Ag$_2$Cu (P4/nmm, No. 129); WC; lowest optical phonon frequency at Γ (imaginary shown as negative) 73.94 1/cm
SrCa$_2$Ga$_3$ (P4/mmm, No. 123); PET-OMAD-S (machine-learned potential); lowest optical phonon frequency at Γ (imaginary shown as negative) 66.64 1/cm